Relaxed structures from a DFT study of Cu on Ga's site at the threading screw (c-type) dislocation in GaN (P63mc)

They can include metastable forms and reference structures, such as a clean host or a free molecule. Learned potentials proposed many of the starting structures, and made any amorphous part.

The defect in the dipole's cell (CuGa335N336, charge -2), relaxed in r2SCAN:
672
Lattice="17.5781 -19.2567 2.5678 20.6375 19.2567 -2.5087 0 0 10.3674" pbc="T T T"
N 15.379 13.301 -1.396
N 16.964 10.536 -1.335
N 23.311 10.562 -1.298
N 24.895 13.328 -1.293
N 20.137 10.553 -1.238
N 18.546 13.313 -1.194
N 21.722 13.323 -1.164
N 20.117 16.084 -0.963
N 23.293 16.092 -0.999
Ga 13.748 8.704 -0.911
Ga 26.521 8.721 -0.883
Ga 15.345 11.46 -0.799
Ga 24.921 5.977 -0.656
Ga 16.939 8.707 -0.676
Ga 23.33 8.723 -0.657
Ga 24.926 11.472 -0.731
Ga 15.341 5.953 -0.648
Ga 20.134 8.719 -0.588
Ga 18.535 11.463 -0.618
Ga 21.731 11.47 -0.595
Ga 16.932 14.216 -0.583
Ga 18.537 5.967 -0.493
Ga 21.728 5.98 -0.49
Ga 20.125 14.216 -0.468
Ga 23.321 14.221 -0.514
N 4.252 3.241 -0.261
Ga 16.946 3.215 -0.311
Ga 20.128 3.227 -0.253
Ga 23.287 3.243 -0.302
Ga 18.511 16.965 -0.266
Ga 21.7 16.967 -0.24
N 32.761 3.212 -0.085
Ga 12.197 0.46 0.027
Ga 15.383 0.467 0.004
Ga 18.566 0.471 0.024
Ga 21.734 0.484 0.043
Ga 24.873 0.508 0.038
N 7.496 3.23 0.057
N 9.264 0.386 0.235
Ga 2.629 2.289 0.215
Ga 17.009 -2.285 0.334
Ga 5.827 2.285 0.347
Ga 34.413 2.273 0.309
Ga 23.386 -2.263 0.405
N 28.241 -3.172 0.497
Ga 13.826 -2.287 0.488
Ga 31.092 2.307 0.455
N 9.051 5.951 0.505
N 31.199 5.959 0.451
Ga 26.55 -2.241 0.647
N 29.407 3.21 0.703
N 10.618 8.705 0.701
N 29.648 8.73 0.725
Ga 24.979 -5.016 0.798
N 8.949 -3.15 0.776
N 10.736 3.215 0.812
Ga 32.838 5.006 0.785
N 7.43 -5.929 0.918
Ga 12.243 -5.031 0.908
Ga 10.635 -2.25 0.94
Ga 9.049 2.384 0.873
Ga 7.392 5.032 0.871
N 28.026 5.982 0.925
N 12.219 5.946 0.979
N 13.79 8.698 1.045
Ga 10.648 -7.783 1.135
Ga 26.569 -7.777 1.087
N 31.375 -3.164 1.136
N 26.474 8.739 1.073
Ga 28.152 -4.989 1.194
Ga 8.985 7.782 1.153
N 15.39 11.439 1.154
N 24.896 11.498 1.225
N 5.815 -3.167 1.312
Ga 29.665 5.001 1.289
N 15.367 5.922 1.31
N 24.883 5.962 1.301
N 16.961 8.688 1.279
N 23.306 8.724 1.298
N 18.553 11.463 1.336
Ga 29.739 -7.781 1.45
Ga 9.063 -4.993 1.361
N 13.796 3.138 1.448
N 26.42 3.186 1.41
Ga 10.58 5.025 1.395
N 20.134 8.708 1.366
N 21.724 11.481 1.359
N 16.979 14.221 1.37
N 23.31 14.252 1.441
Ga 7.478 -7.782 1.495
N 34.52 -3.171 1.499
Ga 29.731 -2.186 1.534
N 18.545 5.935 1.462
N 21.719 5.951 1.464
Ga 12.161 7.79 1.543
Ga 28.105 7.795 1.543
N 20.14 14.236 1.485
N 16.964 3.167 1.647
Ga 13.754 10.541 1.65
Ga 31.325 -5.024 1.679
N 7.163 -0.376 1.66
N 20.138 3.181 1.704
N 23.302 3.187 1.656
Ga 26.52 10.561 1.718
N 18.554 16.994 1.688
N 21.718 17.002 1.714
Ga 5.877 -5.037 1.782
N 1.025 -0.409 1.833
N 4.166 -0.392 1.796
N 32.874 -0.373 1.814
N 28.218 0.338 1.77
Ga 26.518 5.057 1.842
Ga 15.344 7.785 1.848
Ga 15.368 13.261 1.835
Ga 7.397 -2.258 1.887
N 36.067 -0.409 1.883
Ga 28.084 2.3 1.852
Ga 13.749 5.029 1.877
Ga 24.927 7.809 1.861
Ga 16.949 10.53 1.895
Ga 23.333 10.558 1.931
Ga 24.928 13.315 1.935
N 12.25 0.289 1.983
N 15.411 0.395 1.96
N 18.584 0.419 1.98
N 21.768 0.427 2.002
N 24.969 0.42 2.007
Ga 18.543 7.792 2.008
Ga 21.737 7.805 2.015
Ga 20.139 10.547 1.992
Ga 18.542 13.289 2.034
Ga 32.898 -2.278 2.121
N 29.529 -0.279 2.081
Ga 12.229 2.218 2.062
Ga 16.947 5.043 2.112
Ga 23.333 5.061 2.112
Ga 21.732 13.302 2.065
N 18.613 -16.021 2.228
Ga 4.248 -2.282 2.18
N 2.625 2.352 2.171
Ga 20.142 5.053 2.183
Ga 23.321 16.057 2.228
N 15.391 -16.027 2.26
N 17.016 -2.336 2.29
N 20.208 -2.325 2.28
Ga 8.805 0.339 2.307
Ga 15.378 2.288 2.331
Ga 24.923 2.323 2.34
N 5.808 2.378 2.296
N 34.455 2.352 2.265
Ga 20.126 16.045 2.265
N 13.837 -2.362 2.44
N 23.412 -2.321 2.367
Ga 18.559 2.301 2.418
Ga 21.743 2.312 2.43
N 17.003 -13.288 2.477
N 20.215 -13.283 2.498
N 18.614 -5.07 2.493
N 21.813 -5.061 2.546
N 31.231 2.461 2.52
N 13.781 -13.293 2.612
N 18.61 -10.547 2.597
N 17.012 -7.813 2.627
N 20.214 -7.805 2.619
N 15.419 -5.081 2.587
N 26.643 -2.342 2.627
Ga 2.598 0.462 2.573
Ga 5.716 0.472 2.578
Ga 34.469 0.456 2.634
Ga 37.648 0.457 2.635
Ga 31.354 0.591 2.593
N 23.427 -13.288 2.688
N 15.402 -10.554 2.668
N 21.817 -10.544 2.682
Ga 17.007 -0.453 2.714
Ga 20.186 -0.443 2.725
N 32.848 5.108 2.737
Ga 17.001 -16.97 2.767
N 13.812 -7.818 2.789
N 23.415 -7.798 2.762
N 25.01 -5.049 2.755
Ga 13.845 -0.461 2.761
Ga 23.38 -0.427 2.763
Ga 26.594 -0.42 2.799
N 8.964 2.267 2.829
N 7.423 5.059 2.825
N 12.194 -10.542 2.893
N 25.017 -10.549 2.919
N 12.233 -5.093 2.86
N 10.681 -2.424 2.9
Ga 18.602 -14.221 3.038
N 26.602 -7.797 3.044
Ga 18.619 -3.2 2.99
Ga 21.809 -3.185 3.033
Ga 4.202 3.212 2.964
Ga 15.403 -14.23 3.085
Ga 21.792 -14.22 3.137
N 10.608 -7.774 3.092
Ga 15.445 -3.213 3.073
Ga 10.716 -0.538 3.11
Ga 32.873 3.214 3.118
N 9.031 7.767 3.111
Ga 17.012 -11.475 3.219
Ga 20.201 -11.465 3.231
Ga 17.029 -5.963 3.206
Ga 20.212 -5.949 3.19
N 28.202 -5.062 3.153
Ga 25.007 -3.161 3.216
N 29.622 5.071 3.248
Ga 15.428 -8.727 3.333
Ga 18.614 -8.714 3.253
Ga 21.799 -8.704 3.325
Ga 23.395 -5.937 3.323
N 9.011 -4.995 3.322
Ga 7.377 3.178 3.268
Ga 13.818 -11.483 3.362
Ga 23.384 -11.465 3.401
N 29.785 -7.798 3.407
Ga 13.853 -5.981 3.382
Ga 12.303 -3.246 3.367
N 10.627 4.971 3.357
Ga 24.976 -8.707 3.543
N 7.431 -7.756 3.453
N 29.929 -2.483 3.478
N 12.203 7.753 3.501
N 28.062 7.802 3.501
Ga 12.235 -8.718 3.56
Ga 26.561 -5.944 3.616
N 31.417 -5.092 3.627
N 13.789 10.527 3.606
Ga 10.638 -11.489 3.66
Ga 10.655 -5.944 3.724
N 5.846 -4.982 3.74
Ga 28.193 -3.222 3.72
Ga 8.978 5.927 3.729
Ga 31.282 5.944 3.667
N 26.486 10.565 3.674
N 7.432 -2.175 3.846
N 27.952 2.251 3.805
Ga 29.644 3.228 3.816
N 13.794 4.986 3.836
N 26.461 5.042 3.798
N 15.375 7.764 3.803
N 24.893 7.802 3.815
N 16.966 10.532 3.849
N 15.382 13.294 3.788
Ga 9.061 -8.709 3.895
Ga 28.15 -8.708 3.874
Ga 10.572 8.704 3.928
N 20.14 10.549 3.945
N 23.312 10.561 3.886
N 24.896 13.327 3.891
Ga 29.748 -5.96 4.035
Ga 9.079 -3.173 3.98
N 12.242 2.176 4.007
Ga 10.566 3.139 4.005
N 18.552 7.779 3.961
N 21.723 7.794 3.968
Ga 29.702 8.709 3.956
N 18.552 13.304 3.989
N 21.724 13.321 4.02
Ga 7.478 -5.939 4.144
N 32.994 -2.273 4.067
N 4.258 -2.234 4.136
Ga 29.746 -0.678 4.121
N 16.965 5.012 4.066
N 20.138 5.028 4.137
N 23.304 5.041 4.065
Ga 12.153 5.934 4.206
Ga 28.115 5.966 4.168
N 20.122 16.079 4.221
N 23.296 16.091 4.184
N 15.382 2.247 4.285
N 24.881 2.291 4.289
Ga 13.749 8.702 4.273
Ga 26.525 8.721 4.302
Ga 31.392 -3.297 4.383
N 18.557 2.266 4.372
N 21.728 2.278 4.383
Ga 15.346 11.455 4.385
Ga 5.896 -3.181 4.536
N 31.35 0.428 4.545
N 2.653 0.502 4.526
N 5.854 0.534 4.511
Ga 15.344 5.951 4.537
Ga 24.934 5.979 4.532
Ga 16.941 8.704 4.509
Ga 23.334 8.722 4.528
Ga 24.927 11.471 4.454
N 34.514 0.49 4.585
N 37.686 0.494 4.589
Ga 26.541 3.247 4.624
Ga 20.138 8.715 4.597
Ga 18.538 11.457 4.566
Ga 21.733 11.468 4.589
Ga 16.938 14.202 4.602
N 17.014 -16.914 4.723
Ga 34.524 -3.226 4.723
N 13.779 -0.509 4.717
N 16.98 -0.489 4.669
N 20.163 -0.48 4.679
N 23.326 -0.473 4.716
Ga 13.743 3.2 4.671
Ga 18.543 5.964 4.691
Ga 21.738 5.976 4.694
Ga 20.128 14.212 4.716
Ga 23.322 14.22 4.67
N 26.434 -0.462 4.757
N 18.604 -3.224 4.946
Ga 7.508 -0.408 4.899
N 4.259 3.242 4.922
Ga 16.954 3.214 4.874
Ga 20.147 3.226 4.932
Ga 23.335 3.245 4.883
Ga 18.515 16.958 4.918
Ga 21.703 16.965 4.944
N 15.409 -14.172 5.04
N 18.609 -14.171 4.993
N 15.397 -3.231 5.03
N 21.812 -3.217 4.99
Ga 4.259 -0.451 5.03
Ga 32.906 -0.499 5.031
Ga 28.048 0.569 4.967
N 21.805 -14.166 5.091
N 20.218 -5.96 5.144
Ga 1.057 -0.459 5.062
Ga 36.087 -0.467 5.112
N 10.468 -0.407 5.09
N 32.886 3.249 5.053
N 17.011 -11.438 5.173
N 20.213 -11.435 5.185
N 18.615 -8.7 5.206
N 17.01 -5.965 5.161
N 25.027 -3.205 5.176
Ga 12.199 0.46 5.211
Ga 15.387 0.467 5.188
Ga 18.573 0.472 5.208
Ga 21.75 0.486 5.228
Ga 24.903 0.523 5.219
N 7.499 3.231 5.24
N 13.809 -11.434 5.317
N 15.409 -8.702 5.287
N 21.82 -8.7 5.28
N 13.8 -5.962 5.339
N 23.425 -5.957 5.28
N 12.17 -3.207 5.33
N 23.413 -11.447 5.356
N 9.266 0.387 5.419
Ga 2.638 2.289 5.399
Ga 15.412 -16.056 5.481
Ga 18.6 -16.049 5.454
N 12.202 -8.698 5.517
N 25.018 -8.715 5.5
Ga 17.012 -2.284 5.518
Ga 20.203 -2.275 5.507
Ga 5.831 2.285 5.53
Ga 34.477 2.279 5.504
N 10.607 -11.451 5.617
N 26.621 -5.956 5.575
Ga 23.394 -2.253 5.594
N 31.241 5.973 5.621
Ga 17.008 -13.303 5.705
Ga 20.193 -13.295 5.726
N 10.593 -5.936 5.684
Ga 18.615 -5.033 5.722
N 28.246 -3.175 5.677
Ga 13.828 -2.286 5.671
Ga 31.338 2.23 5.678
N 29.663 3.221 5.73
N 9.053 5.952 5.688
Ga 13.823 -13.303 5.84
Ga 18.607 -10.544 5.826
N 28.197 -8.727 5.832
Ga 20.207 -7.784 5.849
Ga 15.429 -5.04 5.817
Ga 21.805 -5.021 5.775
Ga 26.58 -2.201 5.83
Ga 23.377 -13.3 5.913
Ga 15.421 -10.55 5.897
Ga 21.794 -10.539 5.911
N 9.019 -8.699 5.853
Ga 17.02 -7.792 5.857
N 10.619 8.707 5.885
N 29.656 8.726 5.913
Ga 13.833 -7.796 6.019
Ga 23.395 -7.777 5.991
N 29.79 -5.956 5.993
Ga 24.989 -5 5.982
N 8.95 -3.149 5.96
N 10.739 3.216 5.996
Ga 32.872 5.007 5.974
Ga 12.235 -10.551 6.119
Ga 24.979 -10.549 6.147
N 7.431 -5.927 6.101
Ga 12.245 -5.029 6.091
Ga 10.636 -2.25 6.123
Ga 9.051 2.384 6.057
Ga 7.394 5.033 6.055
N 28.067 5.954 6.113
N 12.22 5.946 6.163
N 13.791 8.699 6.229
Ga 10.649 -7.779 6.319
Ga 26.569 -7.775 6.271
N 31.386 -3.18 6.315
Ga 8.986 7.783 6.337
N 26.486 8.727 6.256
N 15.391 11.439 6.338
Ga 28.152 -4.989 6.38
N 24.9 11.494 6.409
Ga 9.064 -4.992 6.545
N 5.816 -3.167 6.496
Ga 29.733 4.975 6.501
N 15.369 5.921 6.494
N 24.91 5.946 6.486
N 16.963 8.687 6.463
N 23.315 8.717 6.482
N 18.554 11.463 6.52
N 21.726 11.479 6.543
Ga 29.739 -7.784 6.634
N 13.799 3.138 6.632
N 26.564 3.146 6.578
Ga 10.582 5.026 6.579
N 18.55 5.933 6.646
N 21.731 5.945 6.649
N 20.138 8.705 6.55
N 16.977 14.224 6.556
N 23.31 14.251 6.625
Ga 7.479 -7.779 6.68
N 34.536 -3.193 6.679
Ga 29.739 -2.2 6.709
Ga 12.162 7.791 6.726
Ga 28.118 7.775 6.731
N 20.139 14.236 6.669
N 7.166 -0.375 6.844
N 16.971 3.166 6.831
N 23.35 3.18 6.836
Ga 13.754 10.543 6.834
Ga 31.327 -5.032 6.863
N 28.308 0.419 6.921
N 20.156 3.179 6.887
Ga 26.524 10.553 6.901
N 18.548 16.996 6.872
N 21.715 17.002 6.899
Ga 5.877 -5.036 6.966
N 1.031 -0.411 7.017
N 4.169 -0.393 6.98
N 32.914 -0.437 6.99
Ga 26.551 5.026 7.024
Ga 15.345 7.786 7.031
Ga 24.938 7.797 7.044
Ga 15.367 13.262 7.019
Ga 7.398 -2.258 7.07
N 36.081 -0.418 7.068
N 15.414 0.395 7.144
Ga 13.75 5.029 7.061
Ga 16.95 10.529 7.079
Ga 23.336 10.554 7.115
Ga 24.928 13.313 7.118
N 29.556 -0.297 7.239
N 12.252 0.29 7.166
N 18.59 0.419 7.164
N 21.781 0.427 7.185
N 24.989 0.415 7.178
Ga 12.231 2.218 7.246
Ga 28.301 2.366 7.181
Ga 18.545 7.792 7.192
Ga 21.742 7.801 7.198
Ga 20.14 10.546 7.176
Ga 18.54 13.291 7.219
Ga 21.732 13.302 7.249
Ga 32.914 -2.313 7.308
Ga 16.95 5.043 7.295
Ga 23.349 5.054 7.296
N 15.432 -16.02 7.434
N 18.629 -16.019 7.409
Ga 4.249 -2.282 7.364
N 2.633 2.351 7.355
Ga 20.15 5.051 7.367
Ga 20.122 16.047 7.448
Ga 23.319 16.057 7.411
N 17.019 -2.335 7.473
N 20.212 -2.323 7.463
Ga 8.807 0.34 7.491
Ga 15.382 2.288 7.514
Ga 24.997 2.314 7.515
N 31.447 2.305 7.54
N 34.51 2.342 7.456
N 5.811 2.378 7.48
N 13.838 -2.361 7.623
N 23.419 -2.315 7.552
Ga 18.569 2.301 7.6
Ga 21.77 2.312 7.609
N 17.014 -13.284 7.66
N 20.22 -13.28 7.681
N 18.617 -5.068 7.676
N 21.816 -5.057 7.73
N 13.805 -13.282 7.797
N 18.614 -10.544 7.78
N 17.014 -7.81 7.811
N 20.217 -7.802 7.802
N 15.421 -5.079 7.771
N 26.666 -2.298 7.801
Ga 34.472 0.449 7.807
Ga 2.601 0.462 7.757
Ga 5.718 0.472 7.762
Ga 31.384 0.518 7.787
Ga 37.653 0.455 7.818
N 23.43 -13.286 7.871
N 15.409 -10.548 7.851
N 21.82 -10.541 7.865
N 23.418 -7.793 7.945
N 25.017 -5.035 7.937
Ga 13.847 -0.461 7.944
Ga 17.01 -0.452 7.897
Ga 20.194 -0.44 7.908
Ga 23.395 -0.42 7.949
N 32.856 5.076 7.932
Ga 17.025 -16.97 7.951
N 13.815 -7.815 7.972
N 12.233 -5.092 8.044
Ga 26.637 -0.347 7.989
N 8.965 2.268 8.013
N 7.424 5.06 8.009
N 12.202 -10.535 8.076
N 25.018 -10.547 8.103
N 10.681 -2.423 8.084
Ga 4.206 3.212 8.149
Ga 18.61 -14.22 8.222
N 26.603 -7.794 8.227
Ga 18.623 -3.198 8.174
Ga 21.815 -3.181 8.217
Ga 15.419 -14.228 8.269
Ga 21.795 -14.219 8.321
N 10.609 -7.774 8.277
N 28.201 -5.055 8.339
Ga 15.447 -3.211 8.257
Ga 10.717 -0.538 8.293
Ga 32.869 3.176 8.309
N 9.032 7.768 8.295
Ga 17.016 -11.472 8.403
Ga 20.204 -11.463 8.415
Ga 18.616 -8.711 8.436
Ga 17.031 -5.961 8.39
Ga 20.215 -5.947 8.373
Ga 25.028 -3.138 8.393
N 29.627 5.086 8.425
Ga 13.826 -11.477 8.546
Ga 15.431 -8.724 8.517
Ga 21.802 -8.701 8.508
Ga 23.401 -5.929 8.505
N 9.011 -4.995 8.506
Ga 7.378 3.179 8.452
N 10.626 4.971 8.541
Ga 23.386 -11.464 8.585
N 7.433 -7.758 8.638
N 29.784 -7.796 8.591
Ga 13.854 -5.979 8.566
Ga 12.303 -3.245 8.55
Ga 12.238 -8.715 8.745
Ga 24.977 -8.704 8.727
N 29.932 -2.491 8.651
N 12.203 7.753 8.685
N 28.051 7.801 8.685
Ga 26.561 -5.939 8.8
N 31.417 -5.091 8.812
N 13.789 10.53 8.79
Ga 10.651 -11.489 8.851
Ga 10.655 -5.944 8.908
N 5.846 -4.983 8.924
Ga 28.192 -3.209 8.9
Ga 8.979 5.928 8.912
Ga 31.266 5.906 8.854
N 26.483 10.566 8.857
N 7.431 -2.175 9.03
N 13.793 4.987 9.019
N 26.434 5.019 8.982
N 15.374 7.765 8.987
N 24.888 7.8 8.998
Ga 9.063 -8.712 9.081
Ga 28.15 -8.707 9.058
N 27.687 2.019 9.122
Cu 29.105 3.341 9.1
N 18.549 7.782 9.145
Ga 10.573 8.704 9.112
Ga 29.7 8.696 9.133
Ga 29.746 -5.956 9.218
Ga 9.079 -3.173 9.164
N 12.24 2.176 9.19
Ga 10.564 3.139 9.188
N 16.961 5.014 9.249
N 23.288 5.04 9.249
N 21.719 7.797 9.151
Ga 7.478 -5.94 9.328
N 32.984 -2.268 9.261
N 4.256 -2.234 9.32
Ga 29.711 -0.683 9.282
N 20.129 5.03 9.32
Ga 28.111 5.948 9.329
Ga 12.152 5.935 9.389
N 15.377 2.247 9.467
N 24.787 2.262 9.462
Ga 31.386 -3.294 9.569
N 18.544 2.265 9.553
N 21.693 2.273 9.561
Ga 5.895 -3.181 9.72
N 2.646 0.501 9.71
N 5.851 0.534 9.695
N 31.281 0.43 9.763
N 34.485 0.488 9.766
N 37.671 0.494 9.774
Ga 26.429 3.219 9.831
N 17.035 -16.916 9.908
Ga 34.516 -3.219 9.91
N 13.776 -0.509 9.901
N 16.974 -0.491 9.852
N 20.15 -0.484 9.862
N 23.298 -0.486 9.901
Ga 13.739 3.201 9.854
N 26.352 -0.55 9.957
N 18.6 -3.226 10.129
Ga 7.505 -0.408 10.083
N 15.418 -14.174 10.225
N 18.614 -14.172 10.177
N 15.394 -3.232 10.213
N 21.803 -3.224 10.174
Ga 1.048 -0.458 10.245
Ga 4.255 -0.45 10.214
Ga 32.866 -0.474 10.215
Ga 27.969 0.442 10.192
N 21.807 -14.166 10.275
N 17.008 -5.966 10.344
N 20.214 -5.963 10.328
Ga 36.068 -0.462 10.291
N 10.466 -0.408 10.273
N 17.012 -11.438 10.357
N 20.213 -11.436 10.369
N 18.614 -8.701 10.39
N 25.007 -3.234 10.354
N 13.809 -11.441 10.501
N 23.414 -11.448 10.539
N 15.408 -8.704 10.471
N 21.818 -8.703 10.463
N 13.799 -5.964 10.523
N 23.419 -5.966 10.462
N 12.169 -3.208 10.514
Ga 18.61 -16.049 10.639
Ga 15.433 -16.06 10.669
N 12.202 -8.702 10.701
N 25.018 -8.716 10.684
Ga 20.197 -2.277 10.69
N 10.613 -11.465 10.807
N 26.62 -5.958 10.76
Ga 17.011 -13.303 10.889
Ga 20.195 -13.295 10.91
N 10.592 -5.938 10.868
Ga 18.613 -5.035 10.906
Ga 13.821 -13.314 11.02
Ga 18.607 -10.545 11.01
N 9.019 -8.705 11.037
N 28.198 -8.727 11.016
Ga 17.019 -7.794 11.041
Ga 20.206 -7.786 11.032
Ga 15.427 -5.042 11.001
Ga 21.801 -5.026 10.958
Ga 23.378 -13.3 11.097
Ga 15.42 -10.554 11.08
Ga 21.794 -10.541 11.094
Ga 13.832 -7.798 11.202
Ga 23.392 -7.783 11.174
N 29.791 -5.953 11.175
Ga 12.233 -10.558 11.302
Ga 24.979 -10.549 11.33
